formula  symmetry  system  functional  remark  result
ZrHfO4  No. 7  C_O defect, polar orthorhombic phase, Hf and Zr in alternate (001) planes, charge +3, spin 1/2, on the O site with 2 Hf and 2 Zr at a mean 2.19 Å, about C1 symmetry, nucleus: Zr with 6 O at 2.06 to 2.19 Å and 1 C at 2.32 Å, 2.32 Å from the atom with the most spin  DD-PBE0 on HSE06 geometries  -  e²qQ/h (⁹¹Zr) 18.5 MHz; net spin within the atom's Voronoi cell 0.078 electrons
baddeleyite (ZrO2)  -  Zr_i defect, charge -1, spin 1/2, about C1 symmetry, nucleus: Zr with 7 O at 2.10 to 2.36 Å and 1 Zr at 2.63 Å, 5.11 Å from the atom with the most spin  DFT-HSE06  not checked against measurements  e²qQ/h (⁹¹Zr) 43.6 MHz; quadrupolar asymmetry parameter η_Q 0.27
quartz (SiO2)  No. 154  Vac_Si-Zr_Si, charge -1, spin 1/2, about C1 symmetry, nucleus: Zr with 6 O at 1.96 to 2.42 Å, part of the defect, 2.42 Å from the atom with the most spin  PBEsol on HSE06 geometries  -  e²qQ/h (⁹¹Zr) -57.6 MHz; net spin within the atom's Voronoi cell -0.005 electrons
beta-Si3N4  -  Zr_Si defect, charge -1, spin 1/2, about Cs symmetry, nucleus: Zr with 5 N at 2.02 to 2.70 Å, part of the defect and with the most spin  r²SCAN on HSE06 geometries  not checked against measurements  e²qQ/h (⁹¹Zr) -40.9 MHz
alpha-Al2O3  -  Zr_Al defect, charge 0, spin 1/2, about C1 symmetry, nucleus: Zr with 6 O at 1.99 to 2.19 Å, part of the defect and with the most spin  DD-PBE0 on HSE06 geometries  not checked against measurements  e²qQ/h (⁹¹Zr) -51.5 MHz